Computed values

Within r2SCAN+rVV10, Nb_3 on clean Ge(100)-p(2×2) with buckled dimers (remark: this method missed its lab check; reactions weren't searched for, so a lower one may exist) is found to have an energy of a form that breaks surface bonds, relative to the lowest intact form of 0.03 eV.